Computed values

crystal; space group; case; theory; remark; result
orthorhombic dimolybdenum carbide; #60; boron at an interstitial site, lowest-energy site, B coordinated by 6 Mo and 2 C, B from B₂H₆ with H₂ as by-product; PBEsol on rescaled r²SCAN geometries; not checked against measurements; "solution energy (without zero-point energy) 0.72 eV; solution energy (with zero-point energy from r2SCAN) 0.41 eV"
a-In-Ga-O (cation ratio In:Ga = 1:5); -; "O atom (bonded to 3 Ga; 3.42 Å from the defect) at an O vacancy holding one H (charge -1; as H on metal; the missing O was bonded to 3 Ga; nearest metals Ga at 1.7 Å, Ga at 1.8 Å, Ga at 2.2 Å, In at 3.2 Å and Ga at 3.4 Å)"; LAK on r²SCAN geometries; "such values missed their lab check; a learned potential made the glass; metals trap two of the electrons, and in HSE06 such forms are almost never as stable as charge +1"; quadrupole coupling C_Q of ¹⁷O 4.78 MHz
bilayer of WSiGeN4 (N-Si-N-W-N-Ge-N from the bottom) on MoSi2N4 in AbBcBbA BaAcAaB stacking; -; anion positions in capital letters, lowest plane first, strained to remove the lattice mismatch; HSE06 on r²SCAN+rVV10 geometries; not checked against measurements; "valence band maximum relative to the vacuum above (at Γ) -5.993 eV; share of the valence band maximum on layer 1 from the bottom 2 %; share of the valence band maximum on layer 2 from the bottom 98 %; conduction band minimum relative to the vacuum above (at K) -4.184 eV; share of the conduction band minimum on layer 1 from the bottom 100 %; share of the conduction band minimum on layer 2 from the bottom 0.00 %"
alpha-gallium oxide; -; gallium-site cerium, dopant-favourable growth limit, (Δμ_Ce, Δμ_Ga) = (-4.51, -0.17) eV with respect to the elements; r²SCAN with HSE06 band edges; "the defect may not keep this charge in a larger cell; not checked against measurements"; formation energy with Fermi level at valence band top (charge +2) -0.74 eV
zinc-blende GaP; F-43m; Mg on Ga's site next to a vacancy of P, charge -1, spin 1/2, about Cs symmetry, nucleus: P with 4 Ga at 2.35 to 2.38 Å, 5.85 Å from the atom with the most spin, mean of 2 alike; PBEsol on HSE06 geometries; "the isotropic part lacks core polarization; in a test radical the isotropic part was over 25% off the all-electron value"; "isotropic ³¹P hyperfine coupling a 100 MHz; axial ³¹P hyperfine coupling b (A∥ = a + 2b) 9.98 MHz"
gaseous PtCl2(cod)⁻; -; doublet, anion of: dichloro(1,5-cyclooctadiene)platinum; ωB97X-D3(BJ); -; "Hirshfeld charge on the Pt atom 0.37 e; Hirshfeld charge on each Cl atom -0.48 e; Hirshfeld charge on the 1,5-cyclooctadiene ligand -0.40 e; Hirshfeld spin population on the Pt atom 0.49; Hirshfeld spin population on each Cl atom 0.07; Hirshfeld spin population on the 1,5-cyclooctadiene ligand 0.38"
Si(001) 2×1 surface without co-adsorbates; -; "reaction SiHCl2* → SiCl2* + H* (decomposition of an adsorbed fragment; the group's H moves to a surface Si atom that is three or more bonds from its site, and its Si atom bonds to a surface Si atom that is bonded to its site) at neighbouring atoms of two dimers in one row (Si-SiHCl2 and Si-H), 2.36 nm² surface cell"; transition-state theory on r²SCAN+rVV10; "this method missed its lab check on barriers; a lower path may exist; the reference surface isn't in its lowest form; the reference surface relaxed to a lower form"; "log10 of the rate constant of crossing the barrier in s⁻¹ (400 °C) 5.2; log10 of the rate constant of crossing the barrier in s⁻¹ (600 °C) 7.0; log10 of the rate constant of crossing the barrier in s⁻¹ (800 °C) 8.2; log10 of the rate constant of crossing the barrier in s⁻¹ (1000 °C) 9.0"
non-crystalline In–Ga–Zn oxide with [In]:[Ga]:[Zn] = 4:1:1; -; In atom (bonded to 4 O at 2.03 to 2.13 Å), quenched sample no. 7, free of defects; DFT (r2SCAN); "such values missed their lab check, which had only other elements; a learned potential made the glass"; "quadrupole coupling C_Q of ¹¹⁵In -242 MHz; field-gradient asymmetry η 0.85"
reaction HfCp2Cl* → HfCpCl* + (Cp)* on Hf/N-terminated HfN(100); -; -; RPBE//rev-vdW-DF2; this method puts whole depositions too far uphill; reaction energy (each species adsorbed separately) -0.70 eV
α-cristobalite SiO2(101) with 4.9 single silanols per nm²; -; "band of the symmetric C-H stretch of CH2 bonded to C and N (mixed with the symmetric C-H stretch of CH3 bonded to C; one mode per cell) at the reacting site after the step O-H* + SiMe3(NEt2) → O-SiMe2(NEt2)* + CH4, 1.6 nm² cell"; DFT-PBEsol; "not checked against measurements; the product may have lower forms"; infrared intensity (per cell, field normal to the surface) 0.8 km/mol
non-crystalline In–Ga–Zn oxide with [In]:[Ga]:[Zn] = 5:1:6; -; "Zn atom (neighbours O at 1.97, 1.99 and 2.03 Å; H at 1.54 Å; nearest metal Zn at 2.97 Å; 1.54 Å from the defect) at an O vacancy with one H 2.6 Å away (charge -1; as H on metal; the missing O was bonded to 2 In and 2 Zn; the metals nearest to the vacant site are In at 1.6 Å, In at 1.9 Å, Zn at 2.6 Å, Zn at 2.7 Å and Zn at 2.9 Å)"; DFT (r2SCAN); "such values missed their lab check; a learned potential made the glass; it may ionize in a larger cell; metals trap two of the electrons, and in HSE06 such forms are almost never as stable as charge +1"; "quadrupole coupling C_Q of ⁶⁷Zn -25.2 MHz; field-gradient asymmetry η 0.31"
Mg on Ru's site in amorphous Ru50Ti50; -; mean over sites; PBEsol on r²SCAN geometries; "not checked against measurements; a learned potential made the glass; sites were chosen for an easy hop of the host's atom"; binding energy to a neighbouring Ru vacancy (positive if they attract) -0.12 eV
SiH3SiH2 adsorbed on Si-terminated CoSi2(111) precovered with 4.0 (Cp) per nm²; -; 1.49 nm² cell; rev-vdW-DF2; "the surface itself rearranges; the layer has a lower arrangement that the search missed"; "net Bader charge on the adsorbate -0.14 e; work function change on adsorption 0.11 eV; highest harmonic wavenumber of the adsorbate 2147 cm-1"
β-silicon nitride; -; silicon-site rhodium, +1 charge state, 1 × 10²⁰ defects per cm³, excluding phonon scattering by free carriers; HSE06 (partly with r²SCAN force constants) + T-matrix and Boltzmann transport; "the same calculation in r2SCAN missed its lab check on dopants that give free carriers; this method makes the pure crystal's conductivity far too high"; "mean phonon-defect scattering rate from the mass change alone (2 THz) 1.1 ns⁻¹; mean phonon-defect scattering rate from the mass change alone (3 THz) 10 ns⁻¹; mean phonon-defect scattering rate from the mass change alone (4 THz) 38 ns⁻¹; mean phonon-defect scattering rate from the mass change alone (6 THz) 180 ns⁻¹; mean phonon-defect scattering rate from the mass change alone (8 THz) 90 ns⁻¹; mean phonon-defect scattering rate from the mass change alone (12 THz) 63 ns⁻¹"
pristine Cu₂O (111) facet; -; "C atom (in C6H16NSi; bonded to 3 H and C; one of 4 alike) of reacted SiH3(NiPr2) (split into C6H16NSi (on Cu and O) and H (on Cu)), coverage 0.81 × 10¹⁴ cm⁻²"; r²SCAN ΔSCF on r²SCAN+rVV10 geometries; "not checked against measurements; another termination may be more stable; the surface is metastable, as it has a lower form; includes a rearrangement of the slab; other products may be lower"; "core-level C 1s binding-energy shift (relative to C bonded to 3 H and C in gaseous SiH3(NiPr2)) -0.21 eV; initial-state part of the C 1s shift (relative to C bonded to 3 H and C in gaseous SiH3(NiPr2)) 1.35 eV; final-state (screening) part of the C 1s shift (relative to C bonded to 3 H and C in gaseous SiH3(NiPr2)) -1.56 eV"
Si3Ge (P-4m2) with Se on 2.08% of the Si sites (7.5×10²⁰ cm⁻³); -; ordered alloy, periodic array of neutral dopants, site beside 2 Si and 2 Ge, at the undoped r2SCAN lattice, site symmetry mm2, no spin-orbit coupling; LAK on r²SCAN geometries; "not checked against measurements; another form is close in energy, and other methods may prefer it; its carriers are neither clearly free nor bound"; "shift of the valence band edge on doping (aligned at the host's cores) -0.095 eV; spectral weight kept by the valence band edge 97 %; share of the valence band edge on Se 2.0 %; shift of the conduction band edge on doping (aligned at the host's cores) -0.070 eV; spectral weight kept by the conduction band edge 96 %; share of the conduction band edge on Se 3.2 %"
the reaction CH3CH2OH* → CH3CHOH* + H* on Ru(0001) precovered with 9.8 O per nm²; -; 1.02 nm² cell; harmonic transition-state theory on RPBE//rev-vdW-DF2; the barrier may be too high, as the path starts above the reactants' lowest state; "log10 of the forward rate constant in s⁻¹ (200 °C) -0.1; log10 of the forward rate constant in s⁻¹ (300 °C) 2.2; log10 of the forward rate constant in s⁻¹ (400 °C) 3.8; log10 of the backward rate constant in s⁻¹ (300 °C, per site at unit coverages) 11.7"
nitrogen-vacancy–chlorine complex near the interface of Si₃N₄-capped polar Al₀.₂₅Ga₀.₇₅N; -; 1.2 Å into amorphous Si₃N₄ from interface 1 (metal-polar Al₀.₂₅Ga₀.₇₅N(0001)/Si₃N₄); DFT (r2SCAN); "one site in one model; includes a wider rearrangement of the stack; not checked against measurements"; "binding energy (positive if bound) relative to a free Cl atom (charge 0 before and after) 1.54 eV; binding energy (positive if bound) relative to a free Cl atom (Fermi level at the CBM of Al0.25Ga0.75N) 1.20 eV"
non-crystalline In–Ga–Zn oxide with [In]:[Ga]:[Zn] = 2:1:3; -; O atom (bonded to 1 In, 1 Ga and 1 Zn at 1.86 to 2.08 Å), quenched sample no. 5, free of defects; DFT (r2SCAN); "such values missed their lab check; a learned potential made the glass"; "quadrupole coupling C_Q of ¹⁷O 5.14 MHz; field-gradient asymmetry η 0.22"
Y₂O₃(111) (bixbyite, Ia-3, fluorinated surface, 3.1 F/nm²); -; reaction Y(NMe2)2* + F* + Ga(NMe2)3(g) → Y(NMe2)3* + GaF(NMe2)2(g) at a top Y atom (originally bonded to 3 O and 3 F), 1.94 nm² surface cell; RPBE//r²SCAN+rVV10; "not checked against measurements; a state may be metastable"; reaction energy of the ligand's uptake 2.20 eV
O* on Ir(100); -; most favorable site, 1.7 O atoms nm⁻²; rev-vdW-DF2; the real surface reconstructs, unlike this one; "largest displacement of a host atom 0.13 Å; strain energy of the host lattice 0.22 eV"
elementary step Al(CH₃)₂Cl(ads) + CuCl(ads) → Al(CH₃)₂Cl₂(ads) + Cu(ads) on η2-CuAl(001) (Al/Cu termination, axes b < c < a); -; -; optB88-vdW//rev-vdW-DF2; this method puts whole depositions too far uphill; reaction energy (each species adsorbed separately) 0.27 eV
clean Si(001)-2×1, strained by +1.5% in its plane; -; neutral As atom on Si's site, 2.44 nm² cell; rev-vdW-DF2//r²SCAN+rVV10; "r2SCAN+rVV10 missed its lab check; a carrier lies partly on the slab's underside; the reference's carrier lies at the surface, so it depends on that one's depth"; "segregation energy from the ninth atomic layer to the top atomic layer (negative if favourable) -1.12 eV; segregation energy from the ninth atomic layer to the second atomic layer (negative if favourable) -0.34 eV; segregation energy from the ninth atomic layer to the third atomic layer (between the dimer rows) (negative if favourable) -0.09 eV; segregation energy from the ninth atomic layer to the third atomic layer (under a dimer row) (negative if favourable) -0.28 eV; segregation energy from the ninth atomic layer to the fourth atomic layer (between the dimer rows) (negative if favourable) -0.12 eV; segregation energy from the ninth atomic layer to the fourth atomic layer (under a dimer row) (negative if favourable) -0.38 eV"
O vacancy with added F near the interface of SiO₂ on relaxed Si₀.₅Ge₀.₅(001); -; in the amorphous SiO₂, 0.0 Å away from interface 1; HISS; "one site in one model; not checked against measurements"; "passivation reaction energy (negative if exothermic) exchanging atoms with F2 molecules (Fermi level at mid-gap of Si0.5Ge0.5) -3.23 eV; passivation reaction energy (negative if exothermic) from HF, releasing 1/2 H2 (Fermi level at mid-gap of Si0.5Ge0.5) -0.19 eV"
polar Pca2₁ phase of Hf₀.₅Zr₀.₅O₂ with 6.25 cat.% Ge and 6.25 cat.% Ce; -; fully relaxed, one Hf₁₄Zr₁₄Ge₂Ce₂O₆₄ special quasirandom structure (SQS), single-domain, x_1 along the long axis and x_3 along P, with P referenced to fluorite; DFT (r2SCAN); "not checked against measurements; uncertain, as one strain is very soft"; "piezoelectric constant d33 -2.7 pm/V; piezoelectric constant d31 -6.9 pm/V; piezoelectric constant d32 -2.3 pm/V; piezoelectric constant d15 -9.2 pm/V; piezoelectric constant d24 16.0 pm/V"
non-crystalline In–Ga–Zn oxide with [In]:[Ga]:[Zn] = 1:1:2; -; "O atom (bonded to 1 In, 1 Ga and 2 Zn; 2.81 Å from the defect) at an O vacancy (charge 0; the missing O was bonded to 1 In and 2 Zn; nearest metals Zn at 1.6 Å, Zn at 1.6 Å, In at 2.1 Å, Zn at 2.8 Å and In at 3.0 Å)"; LAK on r²SCAN geometries; "such values missed their lab check; a learned potential made the glass; the sign means little, as η is near 1"; quadrupole coupling C_Q of ¹⁷O -3.31 MHz
gaseous PhEt; -; name: ethylbenzene; binary-encounter-Bethe (BEB) theory on G0W0 levels//ωB97X-D3(BJ); this method missed its lab check; peak total electron-impact ionization cross section 20.2 Å²
Si3N4 on the polar faces of GaN; -; "N atom (bonded to 4 Ga at 1.91 to 2.00 Å; 2.3 Å from the defect's centre; 6.0 Å into the GaN from the interface at the N face (000-1) of GaN) at interstitial H (charge -1; 4.7 Å into the GaN from the interface at the N face (000-1) of GaN) in a stack"; r²SCAN ΔSCF on HSE06 geometries; "atoms' shifts narrowly missed their lab check; one small model of the interface"; core-level N 1s binding-energy shift (relative to the same atom without the defect) -0.61 eV
reaction Mo((CH3)3CN)2(N(CH3)2)2* → Mo((CH3)3CN)2(CH3NCH2)(N(CH3)2)* + H* on Mo(321) precovered with 1.8 (CH3)3CN per nm²; -; surface cell area 1.67 nm²; harmonic transition-state theory on r²SCAN+rVV10//rev-vdW-DF2; "the same calculation in rev-vdW-DF2 missed its lab check on clean surfaces' barriers; it may split as it lands; may be too fast, as any rise to the separated fragments isn't counted"; "log10 of the forward rate constant in s⁻¹ (200 °C) 10.1; log10 of the forward rate constant in s⁻¹ (300 °C) 10.4; log10 of the forward rate constant in s⁻¹ (400 °C) 10.7"
AlAs (F-43m) with Zn replacing 1.56% of the Al atoms (3.4×10²⁰ cm⁻³); -; regularly spaced neutral dopants, constrained to the pristine r2SCAN cell, no SO coupling; TASK on r²SCAN geometries; not checked against measurements; "Fermi level below the valence band edge 0.086 eV; Fermi level below the conduction band edge 2.481 eV"
germanium; #227; ordered alloy formed by replacing 1 out of every 16 Ge atoms with Pb, F4̄3m Ge₁₅Pb cell, zero net charge, (111)[112̄] shear deformation with all other strains free to relax; RPBE; -; "true shear stress (at 21% shear strain) 3.95 GPa; true shear stress (at 24.5% shear strain) 3.97 GPa; true shear stress (at 28% shear strain) 3.98 GPa; true shear stress (at 31.5% shear strain) 3.95 GPa; true shear stress (at 35% shear strain) 3.75 GPa"
post-reaction complex for the gas-phase ligand metathesis SiHCl₃ + Ga(CH₃)₃ → SiHCl₂CH₃ + Ga(CH₃)₂Cl; -; singlet state; PW6B95-D3(BJ)//ωB97X-D3(BJ); not checked against measurements; enthalpy at 298 K relative to the separated reactants -101.0 kJ/mol